pristine am-InGaZnO₄ surface, C atom (bonded to 2 H, N and C) of intact adsorbed (3-dimethylaminopropyl)dimethylindium, 0.86 nm⁻² coverage by r2SCAN ΔSCF on r2SCAN+rVV10 geometries (remark: not checked against measurements; one small patch, and a learned potential made the glass; partly dissociated, with a bond stretched by over 18%; at best metastable, as a reacted form is lower) → core-level C 1s binding-energy shift (relative to C bonded to 2 H, N and C in gaseous InMe2(dmp)) 0.89 eV, initial-state part of the C 1s shift (relative to C bonded to 2 H, N and C in gaseous InMe2(dmp)) 1.76 eV, final-state (screening) part of the C 1s shift (relative to C bonded to 2 H, N and C in gaseous InMe2(dmp)) -0.87 eV
bare W(110), reaction Hf(NMe2)4 → Hf(NMe2)3* + NMe2* (Hf(NMe2)4 = tetrakis(dimethylamido)hafnium) at a full inhibitor layer of isopropanol (bound by iPrOH → C3H7O* + ½ H2; 4.0 per nm²), 1.48 nm² cell, gas at 10 Pa by transition-state theory on r2SCAN+rVV10 (remark: not checked against measurements; from a constrained structure, not a true saddle; the product can fall back, so it assumes a further step that takes 1 s; with estimated vibrations) → log10 of the site-normalized net reaction rate in s⁻¹ at 150 °C, with competing channels neglected -35.7, log10 of the site-normalized net reaction rate in s⁻¹ at 250 °C, with competing channels neglected -32.6, log10 of the site-normalized net reaction rate in s⁻¹ at 350 °C, with competing channels neglected -30.5